DFT results

We ran WC on a (001) film of MgZrSb (about 7 Å thick (on the ordered crystal's own axes), with Y for the outermost Mg) and found that its density of states within about 0.2 eV of the Fermi level is 1.002 states/eV per atom.

We ran HSE on rhombohedral Mg2BiN (No. 166) and found that its density of states within about 0.2 eV of the Fermi level is 0.088 states/eV per atom.

When a (001) film of HfVO4 (about 10 Å thick ({110} on the underlying tetragonal axes)) is calculated with r²SCAN, the density of states within about 0.2 eV of the Fermi level is 0.218 states/eV per atom, the spin polarisation near the Fermi level is 100 % and the largest spin moment on one atom is 1.203 μB.

We ran GGA-PBEsol on orthorhombic VPd5(010) (No. 65) (17.1 Å film) and found that its density of states within about 0.2 eV of the Fermi level is 1.007 states/eV per atom, its spin polarisation near the Fermi level is 26.39 % and its largest spin moment on one atom is 0.580 μB.